Computed values

* tetragonal Ga2TeS2 in I41md: r²SCAN+rVV10 highest phonon frequency 392 cm-1, mean phonon frequency 198 cm-1, Debye temperature of the mean phonon frequency 381 K, widest phonon gap 31 cm-1, zero point energy 36.9 meV/atom, isochoric specific heat at 298 K 0.342 J/(g K)
* hexagonal Nd3CuGeS7 in P63: r²SCAN (remark: signs depend on the cell's orientation) Pockels coefficient (r33) -0.94 pm/V, Pockels coefficient (r13) 0.30 pm/V, Pockels coefficient (r51) -0.25 pm/V, Pockels coefficient (r41) 0.07 pm/V
* rhombohedral MgZnTe2 in R3m: r²SCAN and r²SCAN+rVV10 (remark: signs depend on the cell's orientation) electrons' part of the Pockels coefficient (r33) -2.78 pm/V, electrons' part of the Pockels coefficient (r22) 2.60 pm/V, electrons' part of the Pockels coefficient (r13) 1.52 pm/V, electrons' part of the Pockels coefficient (r51) 1.58 pm/V
* triclinic Dy2Zn(SO4)2(TeO3)2 in P-1: r²SCAN rms displacement at 298 K (Te, a) 0.076 Å, rms displacement at 298 K (Te, b) 0.084 Å, rms displacement at 298 K (Te, c) 0.079 Å, rms displacement at 298 K (S, a) 0.090 Å, rms displacement at 298 K (S, b) 0.078 Å, rms displacement at 298 K (S, c) 0.076 Å
* orthorhombic Pr2SnS5 in Pbam: r²SCAN mean on site force constant (Pr) 118 N/m, mean on site force constant (Sn) 153 N/m, mean on site force constant (S) 106 N/m
* Zn5SeS4 in I-4m2, at 600 K: r²SCAN frequency below which heat is carried (50%) 44 cm-1, frequency below which heat is carried (90%) 97 cm-1
* monoclinic K3BP2 in C2/c: r²SCAN+rVV10 rms displacement at 298 K (P, a) 0.143 Å, rms displacement at 298 K (P, b) 0.170 Å, rms displacement at 298 K (P, c) 0.139 Å
* C8H4K2O4 in P21/c: r²SCAN+rVV10 rms displacement along one axis at 0 K (K) 0.063 Å, rms displacement along one axis at 0 K (H) 0.137 Å, rms displacement along one axis at 0 K (C) 0.064 Å, rms displacement along one axis at 0 K (O) 0.073 Å